Crystal & Symmetry & Functional & Remark & Enthalpy of mixing ΔH_mix with respect to pure P63/mmc magnesium and P63/mmc calcium [meV/atom] \\
\hline
CaMg & Cmmm & HSE12s & doubtful: it includes the strain energy of another functional's geometry & -69.53 \\